Calculated properties

HSE06 with spin-orbit coupling where it matters, over all directions predicts that Cu2ZnGeTeS3 [Cm, No. 8] has a mean electron effective mass of 0.22 m_e.